## H-passivated Si(100)-(2×1), each dimer atom bonded to one H, reaction Si-H* + Sn(NMe2)4 → Si-Sn(NMe2)3* + HNMe2 (ligand exchange on a hydrogen-ended surface), 1.18 nm² slab cell
r²SCAN+rVV10 results
r(Sn-Si), bond formed, in the product geometry: 2.59 Å